First-principles data

Within r2SCAN+rVV10 for the defects, against the other code's G0W0 band edges, β-PbO (space group Pbcm) is found to have a p-type limit of EF − EV(G0W0) of 1.02 eV and an n-type dopability limit EC − EF (EC from one-shot GW) of -0.12 eV.

SrCaCdF6 (space group P4/nmm) was studied in r2SCAN for the defects, against the other code's G0W0 band edges, where its p-type limit of EF − EV(G0W0) equals 1.61 eV and its n-type dopability limit EC − EF (EC from one-shot GW) equals 0.91 eV.

anatase (TiO2) was studied in r2SCAN for the defects, against the other code's G0W0 band edges, where its p-type limit of EF − EV(G0W0) equals 1.79 eV and its n-type dopability limit EC − EF (EC from one-shot GW) equals -0.90 eV.

Within r2SCAN+rVV10 for the defects, against the other code's G0W0 band edges, Cs2Cd3Te4 (space group Ibam) is found to have a p-type limit of EF − EV(G0W0) of 0.95 eV and an n-type dopability limit EC − EF (EC from one-shot GW) of 0.34 eV.

Li3Mg2NbO6 (space group Fddd) was studied in r2SCAN for the defects, against the other code's G0W0 band edges, where its p-type limit of EF − EV(G0W0) equals 2.67 eV and its n-type dopability limit EC − EF (EC from one-shot GW) equals 1.68 eV.

La2O2Se (space group P-3m1) was studied in r2SCAN for the defects, against the other code's G0W0 band edges, where its p-type limit of EF − EV(G0W0) equals 0.56 eV and its n-type dopability limit EC − EF (EC from one-shot GW) equals -0.36 eV.

brizziite (NaSbO3) was studied in r2SCAN for the defects, against the other code's G0W0 band edges, where its p-type limit of EF − EV(G0W0) equals 2.47 eV and its n-type dopability limit EC − EF (EC from one-shot GW) equals -0.55 eV.

LuAlO3 perovskite was studied in r2SCAN for the defects, against the other code's G0W0 band edges, where its p-type limit of EF − EV(G0W0) equals 1.47 eV and its n-type dopability limit EC − EF (EC from one-shot GW) equals 2.40 eV.

Within r2SCAN for the defects, against the other code's G0W0 band edges, TeO3 (space group Cmcm) is found to have a p-type limit of EF − EV(G0W0) of 1.58 eV and an n-type dopability limit EC − EF (EC from one-shot GW) of -1.97 eV.

Within r2SCAN+rVV10 for the defects, against the other code's G0W0 band edges, NaCl-type BaO is found to have a p-type limit of EF − EV(G0W0) of 0.59 eV and an n-type dopability limit EC − EF (EC from one-shot GW) of -0.80 eV.

Ga14O20S (space group P-1) was studied in r2SCAN for the defects, against the other code's G0W0 band edges, where its p-type limit of EF − EV(G0W0) equals 1.95 eV and its n-type dopability limit EC − EF (EC from one-shot GW) equals -0.49 eV.

Sn2O3 (space group R-3) was studied in r2SCAN+rVV10 for the defects, against the other code's G0W0 band edges (remark: relaxed again to a c axis 10% shorter than its try's), where its p-type limit of EF − EV(G0W0) equals 1.16 eV.

Within r2SCAN for the defects, against the other code's G0W0 band edges, cassiterite (SnO2) is found to have a p-type limit of EF − EV(G0W0) of 1.01 eV and an n-type dopability limit EC − EF (EC from one-shot GW) of -2.48 eV.

Within r2SCAN for the defects, against the other code's G0W0 band edges, hexagonal Y2O3 (space group P-3m1) is found to have a p-type limit of EF − EV(G0W0) of 1.77 eV and an n-type dopability limit EC − EF (EC from one-shot GW) of 0.17 eV.

Mg2OSe (space group Pmmn) was studied in r2SCAN for the defects, against the other code's G0W0 band edges, where its p-type limit of EF − EV(G0W0) equals 0.65 eV and its n-type dopability limit EC − EF (EC from one-shot GW) equals 0.52 eV.

Sn2GeO6 (space group P4_2/mnm) was studied in r2SCAN for the defects, against the other code's G0W0 band edges, where its p-type limit of EF − EV(G0W0) equals 1.23 eV and its n-type dopability limit EC − EF (EC from one-shot GW) equals -1.97 eV.